First-principles data

When monoclinic BaCaZn2Bi2H2 [No. 6] (SL with (m, n) = (2, 2)) is calculated with DFT-HSE06, the average nearest-neighbor distance around Ba (CN = 3) is 2.742 Å and the average nearest-neighbor distance around Ca (CN = 3) is 2.554 Å.